compound	symmetry	case	functional	remark	result	expt.
ordered Zr0.4Ti0.6N	C2/m	neutral vacant zirconium site, 30-atom cell, from the pure elements	DFT (PBE)	doubtful: it includes the strain energy of another functional's geometry	ΔE_f 2.63 eV	-
zinc-blende GaSb	F-43m	(110) surface, 17.1 Å film	HSE06@PBE	-	theoretical smallest valence-to-conduction band gap at the same k-point 1.292 eV	bulk GaSb (sphalerite, F-43m): band gap 0.72 eV (at Γ)